Task: estimate the MACE-MPA-0 (machine-learned potential) result for Mg2Cd3S4Se (R3m) (+0.75% biaxial strain in the (10-10) plane).
Answer: V/N 26.0 Å³ per atom

Q: What does evGW@r²SCAN give for GaAl3AsSb3 (R3m, rhombohedral)?
A: The computed E_gap is 1.25 eV.